DFT results

compound	system	method	remark	result
amorphous indium-gallium oxide (2:1 In:Ga)	O atom (of those within 4 Å) whose 1s level changes most at an O vacancy (charge +2)	r2SCAN with half a core hole	such values missed their lab check; a learned potential made the glass; some sites aren't minima in HSE06; some sites include a lasting rearrangement of the glass	1σ width of the distribution of O K-edge absorption centroid shifts over 35 sites 0.33 eV; ⟨ΔE_centroid⟩ (O K-edge XAS, same atom with defect minus without, mean over the 11 sites bonded to 2 In and 1 Ga) -0.15 eV; ⟨ΔE_centroid⟩ (O K-edge XAS, same atom with defect minus without, mean over the 7 sites bonded to 2 In and 2 Ga) -0.20 eV; shift of the O K-edge absorption centroid relative to the same atom without the defect, mean over the 5 sites bonded to 3 In -0.06 eV; ⟨ΔE_centroid⟩ (O K-edge XAS, same atom with defect minus without, mean over the 6 sites bonded to 3 In and 1 Ga) -0.36 eV; ⟨ΔE_centroid⟩ (O K-edge XAS, same atom with defect minus without, mean over the 4 sites bonded to 1 In and 2 Ga) 0.12 eV
amorphous mixed oxide of indium, gallium and zinc in the atomic proportions 2:1:1	O atom (of those within 4 Å) whose 1s level changes most at an O vacancy (charge +2)	r2SCAN with a full core hole	such values missed their lab check; a learned potential made the glass; some sites aren't minima in HSE06; some sites include a lasting rearrangement of the glass	1σ width of the distribution of O K-edge absorption centroid shifts over 34 sites 0.26 eV; ⟨ΔE_centroid⟩ (O K-edge XAS, same atom with defect minus without, mean over the 4 sites bonded to 2 In and 1 Ga) -0.13 eV; shift of the O K-edge absorption centroid relative to the same atom without the defect, mean over the 4 sites bonded to 2 In, 1 Ga and 1 Zn -0.09 eV; ⟨ΔE_centroid⟩ (O K-edge XAS, same atom with defect minus without, mean over the 3 sites bonded to 2 In and 2 Zn) -0.09 eV; ⟨ΔE_centroid⟩ (O K-edge XAS, same atom with defect minus without, mean over the 3 sites bonded to 3 In and 1 Ga) -0.30 eV; shift of the O K-edge absorption centroid relative to the same atom without the defect, mean over the 6 sites bonded to 1 In, 1 Ga and 1 Zn 0.11 eV